formula; symmetry; case; functional; remark; result
beta-Si3N4; P63/m; Si_i center, M_tot = 0 μ_B at q = +2, M_tot = 1 μ_B at q = +1; HSE06; such values missed their lab check; "relaxation energy (charge +2, from the geometry of charge +1) 0.72 eV; Huang Rhys factor (charge +2, from the geometry of charge +1) 15; effective phonon energy (charge +2, along the +2/+1 configuration coordinate) 39 meV; relaxation energy (charge +1, from the geometry of charge +2) 0.75 eV; Huang Rhys factor (charge +1, from the geometry of charge +2) 22; effective phonon energy (charge +1, along the +2/+1 configuration coordinate) 27 meV"
the reaction Ir(EtCp)(chd)* → Ir(EtCp)* + chd* on Ir(111) precovered with 1.2 (EtCp) per nm²; -; 1.61 nm² cell, chd: 1,3-cyclohexadiene; RPBE//rev-vdW-DF2; the reactant is unbound in this method, so this means little; activation barrier from the adsorbed reactant 3.58 eV
I-atom loss on electron ionization of gaseous CHBrI2 (products: CHBrI⁺ + I + 2 e⁻); -; -; PBE0-D3(BJ)//ωB97X-D3(BJ); -; thermochemical threshold energy at 0 K 9.82 eV
amorphous SiO2 between W(110) electrodes with 1.8 more O per nm²; -; "W atom (bonded to 1 Si at 2.36 Å and 10 W at 2.66 to 3.26 Å; in the electrode's outer plane) in a stack"; LAK ΔSCF on r2SCAN geometries; "atoms' shifts narrowly missed their lab check; one small model of the interface; the stack has a lower, rebuilt form"; "core-level W 4f7/2 binding energy (from the Fermi level, calibrated to one measured line) 30.66 eV; core-level W 4f binding-energy shift (relative to the mean line inside the electrode) -0.51 eV"
InGaZnO4 in the amorphous phase; -; "Ga atom (bonded to 4 O; 2.89 Å from the defect) at an O vacancy (charge 0; the missing O was bonded to 3 In and 1 Ga; nearest metals In at 1.9 Å, In at 2.0 Å, In at 2.5 Å, Ga at 2.5 Å and Ga at 2.9 Å)"; HSE06 on r2SCAN geometries; "such values missed their lab check; a learned potential made the glass"; quadrupole coupling C_Q of ⁷¹Ga -11.5 MHz
Ni(CH2CHCH2)Cp adsorbed on Ni-terminated δ-Ni2Si(100) (axes b < a < c); -; -; r2SCAN+rVV10//rev-vdW-DF2; the same calculation in rev-vdW-DF2 missed its lab check; "formation energy (against Ni(CH2CHCH2)Cp(g)) -3.56 eV; formation energy (against Ni(s), CH4(g) and H2(g)) 7.34 eV"
gas-phase dissociative ionization e⁻ + AlH(SMe) → Al(SMe) + H⁺ + 2 e⁻; -; -; B2GP-PLYP-D3(BJ)//ωB97X-D3(BJ); not checked against measurements; thermochemical threshold energy at 0 K 15.35 eV
gas-phase reaction AlH2(CH3O) → AlH(CH3O) + H; -; -; a collision-limit estimate on r2SCAN-D4//PBE0-D3(BJ) with Lindemann falloff; not checked against measurements; log10 of an upper bound on the rate constant in s⁻¹ (300 °C, in 100 Pa of N2) -13.9
m-HfO2; -; As_O center, O sublattice position coordinated by 4 Hf atoms, mean separation 2.20 Å, total spin magnetization 1 μB (charge state +4), 0 μB (charge state +3); HISS; "it has rearranged away from the named sites; one charge is never the lowest (negative U); an unsure charge correction; the host also self-traps holes; such barriers missed their lab check, and real ones can be far lower"; "classical capture barrier from the configuration-coordinate curves (hole capture at charge +3) 0.28 eV; Marcus capture barrier (hole capture at charge +3) 0.24 eV"
TiAlN2; I41/amd; F_i center, most stable site, F takes a site of N and pushes that atom out, F next to 2 Al and 3 Ti and 1 N, host N displaced off the lattice sites, F taken from HF with release of H2; PBEsol on rescaled r2SCAN geometries; not checked against measurements; "solution energy (without zero-point energy) 4.69 eV; solution energy (with zero-point energy from r2SCAN) 4.65 eV"
slab model of the orthorhombic Pca21 ZrO2 (100) surface (free-standing, 6 cation layers); -; polar axis c, 1×2 cell, bare, doped with 1 Ti for Zr per 51 Å² cell, dopants in the second cation layer; r2SCAN+rVV10; "this method missed its lab check; the doped film is only metastable; includes the doped film's leaving its phase with the dopants in the middle"; segregation energy from the film's middle (negative if favorable) 0.190 eV per Ti
atomic Br adsorbed on hydroxylated α-Al2O3(0001), with 15.3 bridging OH per nm²; -; 0.73 adsorbates per nm²; r2SCAN+rVV10; -; "shortest bond from adsorbate Br to surface O 2.47 Å; shortest hydrogen bond (O-H···Br, from the surface's H to the acceptor) 2.62 Å"
fourth intermediate in the aqueous cleavage of the Si-N bond of Si(NH2)2F-NHSiH3 (a cluster model of silicon nitride) by H2F3⁻; -; "3 further explicit waters, etchant at 1 mol/L, associative path; at this point: adduct"; B3LYP-D4/C-PCM; -; "Si-N distance (bond to the leaving group) 1.787 Å; Si-O distance (new bond) 1.737 Å; angle between the new bond and the bond to the leaving group 98 degrees"
H-terminated Si(100)-(2×1), one H per dimer atom; -; etch step Br2(g) → Br (on its neighbour Si) + Br (on the site's own Si), with the surface's Si-Si parted (the first reaction of Br2 near the Si-Si back bond of (*Si)2(*SiH)SiH), lateral cell area of 1.18 nm²; ωB97M-V//r2SCAN+rVV10; not checked against measurements; "adsorption energy before reaction (negative if bound) -0.21 eV; reaction energy (from the separated reactants to the product) -2.76 eV"
CuAl (001); C2/m; outer planes as cut: Al/Al/Al/Cu at depths of 0.0/0.2/0.4/1.7 Å, axes: 12.1 × 4.1 × 6.9 Å; r2SCAN+rVV10//rev-vdW-DF2; not checked against measurements; work function 4.53 eV
unsupported (211) nanosheet comprising 5 cationic layers of antipolar Pbca-ZrO2; -; Miller indices referred to a 10.1 × 5.3 × 5.1 Å cell, under +1.5% biaxial strain, clean surfaces; r2SCAN+rVV10; not checked against measurements; "in-plane stress along the cell's 7.43 Å edge (of the equally strained bulk crystal, positive if tensile) 5.48 GPa; in-plane stress perpendicular to the cell's 7.43 Å edge (of the equally strained bulk crystal, positive if tensile) 5.66 GPa; in-plane shear stress magnitude along the cell's 7.43 Å edge (of the equally strained bulk crystal) 0.51 GPa; surface stress along the cell's 7.43 Å edge (positive if tensile) 3.14 N/m; surface stress perpendicular to the cell's 7.43 Å edge (positive if tensile) 3.40 N/m; magnitude of the shear surface stress along the cell's 7.43 Å edge 0.03 N/m"
α-cristobalite SiO2(101) surface with 4.9 single silanol groups per nm²; -; "Hf atom (in Cl2H3HfN2; bonded to 2 N and 2 Cl, and to 2 O of the surface) of the adsorbed product of the step O-HfCl3* + N2H4 → O-HfCl2(NHNH2)* + HCl (earlier: HfCl4 binds at O-H and loses Cl as HCl), adsorbate coverage of 0.61 per nm²"; PBEsol ΔSCF on r2SCAN+rVV10 geometries; "its lab check passed, but had no case like this; its calibration, in a metal, may not carry over; the product may have lower forms; less sure for a transition metal in a compound"; core-level Hf 4f7/2 binding energy (from the vacuum level of the adsorbate-free surface, calibrated to one measured line) 22.23 eV
Al vacancy on Al/Pt-terminated fluorite PtAl2(110); -; bulk-truncated surface; r²SCAN; "not checked against measurements; this ideal face wouldn't be stable in equilibrium"; "Vineyard attempt frequency (across [-110]) 9.1 THz; magnitude of the saddle's imaginary frequency (across [-110]) 3.0 THz"
CH adsorbed on Rh(211) precovered with 16.9 O per nm²; -; 1.07 nm² cell; rev-vdW-DF2; "this method missed its lab check on clean surfaces; the surface itself rearranges; an adsorbed state may be short-lived; the layer has a lower arrangement that the search missed; may include a further rebuilding of the surface; the layer is metastable"; "formation energy (against CH4(g) and H2(g)) 1.44 eV; change in adsorption energy from the clean surface (positive if weaker) 0.91 eV"
In-Ga-Zn oxide (amorphous, 3:1:2 metal atomic ratio); -; Ga atom (bonded to 5 O at 1.80 to 1.99 Å), non-defective cell, melt-quench realization 6; HSE06 on r2SCAN geometries; "such values missed their lab check; a learned potential made the glass"; quadrupole coupling C_Q of ⁷¹Ga -6.9 MHz
AsH2(CF3)⁺ → H⁺ + AsH(CF3) in the gas phase; -; -; ωB97M-V//ωB97X-D3(BJ); not checked against measurements; dissociation energy at 0 K 6.50 eV
AlN in the wurtzite structure with 25% Mg and 25% Zr cation substitution and sequential dopant filling of adjacent basal planes; -; unstrained Al24Mg12Zr12N48 supercell; r2SCAN+rVV10; -; "volume per cation site 24.36 Å³; c/a ratio 1.604; mean internal parameter u 0.3813"
wurtzite GaN with Sb on 8.33% of the cation sites; -; stress-free, one quasi-random Ga44Sb4N48 cell, lowest unconstrained path found for polarization reversal in 48 formula units; r2SCAN+rVV10; "not checked against measurements; the saddle is unconfirmed; may be too low"; switching barrier 104.4 meV per formula unit
an isolated pair of neutral Se and Zr atoms; -; lowest electronic state found; scalar-relativistic r2SCAN; -; "energy of the next electron configuration found above the lowest (0.3 Å apart) 0.89 eV; energy of the next electron configuration found above the lowest (0.35 Å apart) 0.98 eV; energy of the next electron configuration found above the lowest (0.4 Å apart) 0.89 eV; energy of the next electron configuration found above the lowest (0.45 Å apart) 0.60 eV; energy of the next electron configuration found above the lowest (1 Å apart) 0.11 eV; energy of the next electron configuration found above the lowest (1.1 Å apart) 0.86 eV"
YWC2; Pnma; at the r2SCAN equilibrium geometry, lattice constants ordered b < a < c; HSE06; -; "product ρλ of resistivity and mean free path (constant mean free path, along a) 35.4 ×10⁻¹⁶ Ω m²; product ρλ of resistivity and mean free path (constant mean free path, along b) 17.7 ×10⁻¹⁶ Ω m²; product ρλ of resistivity and mean free path (constant mean free path, along c) 20.9 ×10⁻¹⁶ Ω m²; product ρλ of resistivity and mean free path (constant mean free path, from the conductivity's mean over directions) 22.6 ×10⁻¹⁶ Ω m²"
Si2(ads) → 2 Si(ads) on Mo(110); -; -; r2SCAN+rVV10//rev-vdW-DF2; not checked against measurements; reaction energy (each species adsorbed separately) 0.09 eV
hydrogen atom adsorbed on the Co/Si termination of CoSi(100); -; H areal density 1.3 nm⁻², minimum-energy site; rev-vdW-DF2; "this method missed its lab check on pure metals; the clean slab may be magnetic"; adsorption energy (H taken from gaseous ½ H2, negative if exothermic) -0.23 eV
amorphous In-Ga-Zn oxide (In:Ga:Zn = 5:1:3); -; "O atom (neighbours Ga at 1.82 Å (which has 4 O), In at 2.18 Å (6 O), In at 2.21 Å (6 O); 2.76 Å from the defect) at an O vacancy (charge 0; the missing O was bonded to 2 In and 1 Zn; nearest metals In at 1.4 Å, In at 2.1 Å, Zn at 2.2 Å, In at 3.2 Å and Zn at 3.3 Å), 1 eV broadening, energy scale calibrated to ZnO's measured peak"; r2SCAN with a full core hole; "not checked against measurements; a learned potential made the glass"; "peak cross-section of the O K-edge absorption (1st of 2 peaks) 1.47 Mb; peak cross-section of the O K-edge absorption (2nd of 2 peaks) 0.65 Mb"
polar orthorhombic (Pca21) Hf0.5Zr0.5O2 with S on 3.12% of the anion sites; -; unstressed, disorder represented by a single Hf16Zr16O62S2 quasirandom cell; HSE06; not checked against measurements; "lattice constant a 5.284 Å; lattice constant b 5.085 Å; lattice constant c 5.087 Å"
RhSi; P213; V_Rh center; r²SCAN; -; relaxation volume (128-site supercell) -3.2 Å³
polar orthorhombic (Pca21) HfO2 with Lu on 6.25% of the cation sites and Ta on 6.25% of the cation sites; -; stress-free, one quasi-random Hf28Lu2Ta2O64 cell; LDA; not checked against measurements; "lattice constant a 5.184 Å; lattice constant b 4.981 Å; lattice constant c 5.002 Å"
Ta(110) whose terrace holds 4.9 Cl atoms per nm²; -; etch step *TaCl3 + *Cl → TaCl4(g) (the Ta is an adatom, and takes Cl from the terrace), lateral cell area of 1.23 nm²; RPBE//r2SCAN+rVV10; "not checked against measurements; a higher saddle may lie on the way; the product is barely a minimum"; reverse barrier (from the adsorbed products) 0.03 eV